Re3W5 (space group P-4m2, no. 115); r²SCAN; magnetization M: 0.0 μB/atom
AlAs4GeIn3Si (space group Pmn21, no. 31); r²SCAN+rVV10; compression modulus: 67 GPa
LiLaPt2O4 (space group P42/mmc); r²SCAN; formation energy: -1.8 eV atom⁻¹
KMoO2 (space group R-3m, no. 166), temperature: 300; Boltzmann equation in r²SCAN+U; mode-averaged phonon linewidth normalized by frequency at 300 K in r2SCAN with a Hubbard U correction: 1.2 %; relative contribution of phonon coherences to the lattice thermal conductivity at 300 K (BTE, r2SCAN+U): 1.26 %